First-principles data

| Compound | Symmetry | Method | Resistivity × MFP, worst axis [×10⁻¹⁶ Ω m²] |
|---|---|---|---|
| CoMn2N4Ru | P1, #1 | r2SCAN | 43.6 |
| CdCuPr | P-62m, #189 | r2SCAN | 18.7 |
| MoPt6Zn | P4/mmm, #123 | r2SCAN | 26.1 |
| B2Hf2MoRu5 | P4/mbm, #127 | r2SCAN | 48.0 |
| Al2Pd2Sr | P4/nmm, #129 | r2SCAN | 29.3 |
| Mo6VW | Cmmm, #65 | r2SCAN | 8.04 |
| AgCa2Ni | Amm2, #38 | r2SCAN | 30.9 |
| Pt3TaZn2 | P4/mmm, #123 | r2SCAN | 12.1 |